* UNiC2 (P4/nmm, No. 129): r²SCAN calculated band gap 0.00 eV
* WSe2 grown at 1100 °C (anion share 0.6) with Nb at a doping level of 10^20.7 cm⁻³: VASP (PBEsol with hybrid band edges) log10 p (cm^-3) 20.70, solid solubility as log10(atoms/cm³) 20.86, dopant chemical potential relative to saturation -0.107 eV
* AcGaO3 (R-3c): r²SCAN mean atomic volume 12.3 Å³ per atom
* TlBO3 (Pnma, No. 62): r2SCAN+rVV10 mean atomic volume 10.7 Å³ per atom